crystal	system	functional	remark	log10 kf(200 °C) in s⁻¹	log10 kf(300 °C) in s⁻¹	log10 kf(400 °C) in s⁻¹
reaction Ru(acac)3* → Ru(acac)2* + acac* on Ru(0001) precovered with 3.8 NH per nm²	1.59 nm² cell, acac: acetylacetonate	harmonic transition-state theory on RPBE//rev-vdW-DF2	the barrier may be too high, as the path starts above the reactants' lowest state; DFT didn't follow the whole path; may be too fast, as any rise to the separated fragments isn't counted; the reactant is unbound in this method, so this means little	6.2	7.3	8.1
reaction SiI* → I* + Si* on Si/Ti-terminated C54-TiSi2(131) (axes a < b < c)	-	harmonic transition-state theory on r²SCAN+rVV10//rev-vdW-DF2	the same calculation in rev-vdW-DF2 missed its lab check on barriers; the surface itself rearranges	7.5	8.4	9.1